DFT results

- tetragonal Hf2Ir2Co2InGa (P-4m2, tetragonal), P-4m2 order with 33% unlike pairs: PET-OMat-S (machine-learned potential) configurational energy relative to the ordered P-4m2 structure containing 100% unlike pairs 46.52 meV/atom
- orthorhombic Ti2FeIr2CuGa2 (I222, orthorhombic): DFT-r2SCAN (remark: doubtful: it includes the strain energy of another functional's geometry) configurational energy relative to the ordered P-4m2 structure containing 100% unlike pairs 31.28 meV/atom